With HSE, we obtain for an O vacancy decorated with 2 H atoms in the interfacial region of SiO2 on the polar faces of GaN (1.4 Å inside the a-SiO2 layer, measured from interface 2 with the N-face (000-1) of GaN) (remark: one site in one model; a metastable level; the passivant doesn't stay bonded at the defect; the defect moves or rebonds away from this site; a nearby site is lower; a lower state of another sort isn't counted; includes a wider rearrangement of the stack; this method missed its lab check) a transition level above valence band of GaN (+4/+3) of 1.13 eV.

With TASK, we obtain for a •N≡Ga3 dangling bond with an added F, near the interface of Si3N4 on polar-face GaN (1.1 Å into the GaN from its (000-1) nitrogen-face interface with Si3N4 (interface 2)) (remark: one site in one model; a lower structure may be missing; the passivant doesn't stay bonded at the defect; the defect moves or rebonds away from this site; a nearby site is lower; a lower state of another sort isn't counted; its depth differs with its charge; the same calculation in HSE06 missed its lab check) a transition level above valence band of GaN (0/-1) of 0.09 eV.

Calculations on a near-interface O interstitial at Al2SiO5 on GaN(0001) (0.4 Å into the amorphous Al2SiO5 from interface 2, the N face, (000-1), of GaN against Al2SiO5, bonded to 1 H + 1 N at charge 0, bonded to 2 Al at charge -2) with r²SCAN (remark: one site in one model; includes a wider rearrangement of the stack; the defect moves or rebonds away from this site; the same calculation in HSE06 missed its lab check) yield a transition level above valence band of GaN (0/-2) of 0.03 eV.

With TASK, we obtain for an O vacancy near the interface of Al2O3 on GaN(0001) (1.1 Å into the amorphous Al2O3 from interface 2, the N face, (000-1), of GaN against Al2O3) (remark: one site in one model; the defect moves or rebonds away from this site; the same calculation in HSE06 missed its lab check) a transition level above valence band of GaN (+1/0) of 0.64 eV.

With r²SCAN, we obtain for near-interface N vacancy in HfO2/GaN(0001) (6.2 Å into the GaN from interface 2 (N-face (000-1) GaN against HfO2), site bonded to 4 Ga) (remark: one site in one model; a metastable level in HSE06; the same calculation in HSE06 missed its lab check) a transition level above valence band of GaN (+3/+2) of 0.06 eV.